Q: What does rVV10 give for a selenium atom occupying a bromine lattice site (Se<sub>Br</sub>) in PtBr<sub>2</sub>I<sub>2</sub> (C2/m) (sublattice concentration 1/10)?
A: The energy of substitution is 1.58 eV.

Q: What does r2SCAN+rVV10 give for Mn substituting for Nb (site 1 of 3) in Nb5Mo (P4/mmm) (1 in 20)?
A: The energy of substitution is 0.36 eV.

Task: estimate the HSE06 result for Hf substituting for Sc in MgLaSc2Pd4 (R-3m) (1 in 8).
Answer: energy of substitution 0.63 eV

Task: estimate the SCAN+rVV10 result for a gallium atom occupying a cadmium lattice site (Ga<sub>Cd</sub>) in wurtz-stannite CdAg<sub>2</sub>SiS<sub>4</sub> (sublattice concentration 1/4) (remark: doubtful: it includes the strain energy of another functional's geometry).
Answer: energy of substitution 1.25 eV

Task: estimate the MACE-MPA-0+D3(BJ) (machine-learned potential) result for a selenium atom occupying a phosphorus lattice site (Se<sub>P</sub>) (site 3 of 3) in Ga<sub>6</sub>P<sub>5</sub>As (P-4m2) (sublattice concentration 1/20).
Answer: energy of substitution -0.06 eV

Q: What does r2SCAN give for a magnesium atom occupying an indium lattice site (Mg<sub>In</sub>) (next to 1 As and 3 Sb) in Al<sub>4</sub>In<sub>2</sub>AsSb<sub>5</sub> (P1) (sublattice concentration 1/4) (remark: doubtful)?
A: The energy of substitution is 0.01 eV.

Q: What does PBEsol give for a vanadium atom occupying a titanium lattice site in Co<sub>4</sub>WTi (P-6m2) (sublattice concentration 1/6)?
A: The energy of substitution is 0.74 eV.

Task: estimate the PBEsol result for a calcium atom occupying a strontium lattice site (Ca<sub>Sr</sub>) in Pd<sub>2</sub>PtSrAs (C2/m) (sublattice concentration 1/6).
Answer: energy of substitution -0.01 eV